DFT results

According to PBEsol, Au2 Cd1 S4 Sn1 (space group I-42m, #121) (remark: without LO-TO splitting) has a highest Γ-point phonon frequency of 308 cm⁻¹.

At the WC level, Hg1 Pb3 Se2 Te2 (space group P3m1, #156) shows a theoretical bandgap energy of 0.51 eV.

According to PBEsol, Mg6ZrS8 (space group Fm-3m) has a harmonic average of the effective mass of holes over crystal directions of 0.579 m0, a Hill shear modulus of 44.42 GPa, an E_VRH of 109.2 GPa, a C11 of 126.8 GPa and a C12 of 37.24 GPa.

According to HSE06, Ba1 Ge6 Pd2 Sr1 (space group Amm2, #38) has a ΔHf of -0.60 eV/atom.

According to r2SCAN, O3 Pd1 Sr1 (space group P6322, #182) (remark: without LO-TO splitting) has a highest Γ-point phonon frequency of 616 cm⁻¹.

According to HLE17, Ga1 In1 S2 Se1 (space group Cm, #8) has a harmonic average of the effective mass of holes over crystal directions of 1.169 m0.

At the r2SCAN level, Cs2 F6 Ga1 Rb1 (space group Fm-3m, #225) shows a lowest optical phonon frequency at Γ (imaginary shown as negative) of 45.26 cm⁻¹, an ε∞ (isotropic average) of 2.213, an orientationally averaged refractive index in the long-wavelength limit of 1.488 and a linear birefringence (e-ray index minus o-ray index) of 0.000.

According to PET-OMat-S (machine-learned potential), Fe6 Ga1 In2 Ti3 (space group Immm, #71) has a ΔHf of -0.14 eV/atom.